Computed values

La4Pd2Zn2BC (I4/mmm), -2.4% uniaxial strain along [100] by optB88-vdW -> near-Fermi-level density of states (DOS, window half-width ≈ 0.2 eV) 0.685 states/eV per atom
strontium calcium tin oxide (SrCa<sub>3</sub>Sn<sub>2</sub>O<sub>8</sub>) (Pm, #6) by rigid-ion Morse (force field) -> B<sub>0</sub> 122 GPa
NaLuPoTe (R-3m, #166), 2 + 2 superlattice by HSE06 -> calculated energy gap 1.75 eV
AlSeH (P1, #1), on the lattice of GaSeH by rVV10 (remark: doubtful: the differences between the cells may be largely numerical noise or rounding; without LO-TO splitting) -> highest phonon wavenumber at q = 0 (without LO–TO splitting) 4281 cm^-1